First-principles data

(0001) face of wurtzite-structure ZnO after hydroxylation, carrying 5.6 OH bridges per nm², surface Zn atom (bonded to 4 O; 1.3 Å below the adsorbate-free surface's top heavy atom; one of 2 alike) beside intact adsorbed NH3, coverage 0.92 × 10¹⁴ cm⁻² by r2SCAN ΔSCF on r2SCAN+rVV10 geometries (remark: the slab has an unscreened polarization field; the slab's own field lowers the top's lines by roughly 0.2 eV against the substrate's; a bond of the surface opens) → XPS chemical shift of Zn 2p3/2 from the substrate component 0.41 eV, initial-state contribution to the Zn 2p3/2 core-level shift relative to the substrate peak 0.21 eV